First-principles data

Crystal & Symmetry & Method & Result \\
\hline
CuF$_{8}$Sb$_{2}$ & C2/m & r²SCAN+U+rVV10 & largest spin magnetic moment in an atom-centered sphere 0.78 μ_B \\
Al$_{3}$Cu$_{2}$Zr$_{2}$ & Cmcm & r2SCAN meta-GGA & L* 75; CIE a* 2; b* value 2; CIELAB chroma C* 3 \\
GdHgKSe$_{3}$ & Cmcm & r²SCAN+rVV10 & theoretical minimum direct band gap 1.70 eV; theoretical E$_{g}$^SOC 1.59 eV \\
Ag2V2O7 & C2/c & r2SCAN meta-GGA & m*$_{DOS}$ (electrons) 3.6 mₑ; 300 K effective density of conduction-band states N$_{C}$ 1.7e+20 cm⁻³; E(next same-spin CB) − E(lowest CB) 0.03 eV; hole effective mass 3.2 mₑ; hole density-of-states effective mass 5.8 mₑ; effective density of states for holes at T = 300 K 3.5e+20 cm⁻³ \\
In$_{4}$Pd$_{4}$Sc$_{3}$ & Immm & r2SCAN meta-GGA & avg. Bader vol. (Sc) 11.9 Å3; avg. Bader vol. (Pd) 23.5 Å3; avg. Bader vol. (In) 21.8 Å3 \\
TaPd2Pt5 & I4/mmm & r2SCAN meta-GGA & ΔE$_{f}$ -0.46 eV atom⁻¹ \\
SrAg2PuF8 & Pmmm & r²SCAN+U & largest spin magnetic moment in an atom-centered sphere 3.56 μ_B \\
F$_{8}$Na$_{3}$Zr & Cmcm & r2SCAN meta-GGA & distance between nearest fluorine atoms 1.99 Å; minimum Zr–F interatomic distance 2.00 Å; minimum Na–F interatomic distance 2.20 Å \\
AgCa$_{3}$Cu$_{3}$ & C2/m & r2SCAN meta-GGA & ΔE$_{f}$ -0.13 eV atom⁻¹ \\
GdScBr6 & C2 & r²SCAN+rVV10 & hole effective mass at 3° from the normal to the ab plane 0.70 mₑ; hole effective mass at 3° from the a axis 3.2 mₑ; hole eff. mass (b direction) 5.9 mₑ \\
BeEuO$_{5}$Sm$_{2}$ & P2$_{1}$/c & r²SCAN shifted to the HSE06 gap & refractive index for 589 nm light polarised parallel to the b-axis 2.13; refractive index at 589 nm nearly normal to the ab plane 2.14; index of refraction at 589 nm along a principal axis tilted 3° from a 2.18 \\
BNi$_{6}$SiY$_{2}$ & R-3m & r2SCAN meta-GGA & optical reflectivity R at 450 nm 49 %; optical reflectivity R at 550 nm 52 %; optical reflectivity R at 633 nm 60 %; optical reflectivity R at 650 nm 61 % \\
Al$_{4}$Mg$_{5}$Pd$_{4}$ & I4/m & r2SCAN meta-GGA & interband ε$_{2}$ at 0.5 eV 113; interband ε$_{2}$ at 0.75 eV 104; interband ε$_{2}$ at 1 eV 69; interband ε$_{2}$ at 1.25 eV 41; interband ε$_{2}$ at 1.5 eV 28; interband ε$_{2}$ at 2 eV 16 \\
EuMg5As4 & P-3m1 & r2SCAN meta-GGA & average Eu Bader charge 1.38 e; average Mg Bader charge 1.61 e; average As Bader charge -2.35 e \\
KNaTeO3·3H2O & P31c & r2SCAN meta-GGA & bulk modulus K 29 GPa \\
SrCoC & P21/c & r2SCAN meta-GGA & elastic constant C$_{11}$ 97.4 GPa; elastic constant C$_{12}$ 50.8 GPa; elastic constant C$_{13}$ 69.1 GPa; elastic constant C$_{22}$ 162 GPa; elastic constant C$_{23}$ 98.6 GPa; elastic constant C$_{33}$ 190 GPa \\